Simulation summary

compound & system & theory & remark & result \\
\hline
Rh(CH2CHCH2)(CO)2* → Rh(CO)2* + CH2CHCH2* on Rh(111) precovered with 9.9 H atoms/nm² & lateral cell area: 1.01 nm² & harmonic transition-state theory on r2SCAN+rVV10//rev-vdW-DF2 & the same calculation in rev-vdW-DF2 missed its lab check on clean surfaces' barriers; the barrier may be too high, as the path starts above the reactants' lowest state; the slab's lower magnetic state isn't used; may be too fast, as any rise to the separated fragments isn't counted & log10(kf/s⁻¹) at 200 °C -4.5; log10(kf/s⁻¹) at 300 °C -1.5; log10(kf/s⁻¹) at 400 °C 0.6; log10 of the reactive uptake coefficient at 300 °C, excluding site blocking by the layer 0.0 \\
the reaction SiFCH3* → SiCH3* + F* on Pt(111) & - & harmonic transition-state theory on RPBE//rev-vdW-DF2 & - & log10(kf/s⁻¹) at 200 °C -3.1; log10(kf/s⁻¹) at 300 °C -0.2; log10(kf/s⁻¹) at 400 °C 1.7; log10 of the reverse reaction rate per site in s⁻¹ at unit coverages and 300 °C 13.0 \\
the reaction TiCpCl3* → Ti(cyclo[CCHCHCHCH])Cl3* + H* on Si/Ti-terminated C54-TiSi2(131) (axes a < b < c) & - & harmonic transition-state theory on rev-vdW-DF2 & this method missed its lab check on barriers; the barrier may be too low, as DFT didn't follow the whole path; a much lower path may exist; it probably has a faster way to split & log10(kf/s⁻¹) at 200 °C -4.8; log10(kf/s⁻¹) at 300 °C -1.8; log10(kf/s⁻¹) at 400 °C 0.3; log10 of the fraction of gas-phase collisions with the surface that lead to reaction at 300 °C 0.0 \\
cyclo[CCCH2CH2CH(O)CCH2CH](ads) + O(ads) → cyclo[CCCH2CH2CH(O)CCHCH](ads) + OH(ads) on Ir(100) & - & harmonic transition-state theory on optB88-vdW//rev-vdW-DF2 & the same calculation in rev-vdW-DF2 missed its lab check on barriers & lg(kf/s⁻¹) at 200 °C, site-normalised, unit coverages 2.2; lg(kf/s⁻¹) at 300 °C, site-normalised, unit coverages 4.1; lg(kf/s⁻¹) at 400 °C, site-normalised, unit coverages 5.4; log10 of the reverse reaction rate per site in s⁻¹ at unit coverages and 300 °C 2.7 \\
surface reaction SiH3SiH2SiH2_ads → SiH3SiH2_ads + SiH2_ads at the Co/Si-terminated (110) surface of CoSi2 & - & harmonic transition-state theory on optB88-vdW//rev-vdW-DF2 & the same calculation in rev-vdW-DF2 missed its lab check on barriers; a bond is so stretched that an adsorbate may be little more than its pieces; the barrier may be far too high, as the path may not begin at the reactant's lowest pose & log10(kf/s⁻¹) at 200 °C 7.0; log10(kf/s⁻¹) at 300 °C 8.1; log10(kf/s⁻¹) at 400 °C 8.8; log10 of the reverse reaction rate per site in s⁻¹ at unit coverages and 300 °C 5.2 \\
loss of one H atom from adsorbed HCOOH to the Ru(10-15) surface, leaving COOH* and H*, at an oxygen precoverage of 8.9 atoms per nm² & lateral cell area: 1.35 nm² & harmonic transition-state theory on RPBE//rev-vdW-DF2 & the layer rearranges into a higher form than its reference, and a lower one may exist; the search may have missed a lower arrangement of the layer & log10(kf/s⁻¹) at 200 °C 2.4; log10(kf/s⁻¹) at 300 °C 4.1; log10(kf/s⁻¹) at 400 °C 5.4; log10 of the reverse reaction rate per site in s⁻¹ at unit coverages and 300 °C 9.2 \\
reaction Ni(tmeda)Cl* + Al(CH3)2Cl2* → Ni(tmeda)(CH3)Cl* + Al(CH3)Cl2* on Al-terminated NiAl(100) & tmeda: tetramethylethylenediamine & harmonic transition-state theory on RPBE//rev-vdW-DF2 & - & lg(kf/s⁻¹) at 200 °C, site-normalised, unit coverages -11.3; lg(kf/s⁻¹) at 300 °C, site-normalised, unit coverages -7.3; lg(kf/s⁻¹) at 400 °C, site-normalised, unit coverages -4.5 \\
SiH4(ads) → SiH3(ads) + H(ads) on Si-terminated Mo3Si(110), PF3-precovered at 3.7 nm⁻² & lateral cell area: 1.35 nm² & harmonic transition-state theory on rev-vdW-DF2 & this method missed its lab check on clean surfaces' barriers; the layer rearranges into a higher form than its reference, and a lower one may exist & log10(kf/s⁻¹) at 200 °C 11.6; log10(kf/s⁻¹) at 300 °C 12.0; log10(kf/s⁻¹) at 400 °C 12.2; log10 of the reverse reaction rate per site in s⁻¹ at unit coverages and 300 °C 12.2; log10 of the reactive uptake coefficient at 300 °C, excluding site blocking by the layer 0.0 \\